{"formula": "AlSb", "sg": "F4̄3m", "case": "substitutional tellurium on the antimony site, +1 charge state, excluding phonon scattering by free carriers", "xc": "PBEsol (partly with r2SCAN force constants) + T-matrix and Boltzmann transport", "remark": "the same calculation in r2SCAN missed its lab check on dopants that give free carriers; the defect's scattering is probably a little low", "threshold defect concentration (lowering the lattice thermal conductivity at 300 K by 10%) [cm⁻³]": 1.3e+20}
{"formula": "reaction RuCl₄* + AlH₂* → AlH₂Cl* + RuCl₃* on the Al-terminated RuAl(100) surface", "xc": "harmonic transition-state theory on rev-vdW-DF2", "remark": "this method missed its lab check on barriers; a bond is so stretched that an adsorbate may be little more than its pieces", "log10 of the backward rate constant in s⁻¹ (300 °C, per site at unit coverages)": 1.8}